crystal; case; theory; remark; result
α-cristobalite SiO2(101) slab terminated by 4.9 single Si–OH groups per nm² of surface; etch step (*O)3SiF + CHF3(g) → (*O)2SiF2 + *OCHF2 (CHF3 breaking the Si-O back bond), 1.63 nm² surface cell; HSE06-D3(BJ)//r²SCAN+rVV10; -; "theoretical E_gap (thin slab, incl. surface states, before reaction) 7.76 eV; position of the slab's highest filled level prior to reaction, with the vacuum level set to zero -9.13 eV; E_LUMO − E_vac of the slab before reaction -1.37 eV; theoretical band gap of the thin slab at the transition state, including surface states 3.74 eV; theoretical bandgap of the thin slab with surface states in the adsorbed-product configuration 7.71 eV"
dimerized Si(100)-(2×1) with one terminal Si-H bond per dimer atom; "etch step (*Si)2(*SiH)SiF + HF(g) + H2O(g) → (*Si)2SiF2 + *SiH2 + H2O(g) (HF breaking the Si-Si dimer bond, with H2O as the proton's relay; biaxially strained by +2%), 1.23 nm² surface cell"; HSE06-D3(BJ)//r²SCAN+rVV10; its k-points omit Γ, so the gap may be too wide; "theoretical E_gap (thin slab, incl. surface states, before reaction) 2.05 eV; position of the slab's highest filled level prior to reaction, with the vacuum level set to zero -5.87 eV; E_LUMO − E_vac of the slab before reaction -3.83 eV; theoretical thin-slab E_gap incl. surface states after reaction and desorption of any volatile product 2.11 eV; vacuum-referenced energy of the slab's highest occupied state after reaction and desorption of any volatile product -5.87 eV; lowest unoccupied energy level of the slab relative to vacuum after the reaction step and removal of any gaseous product -3.76 eV"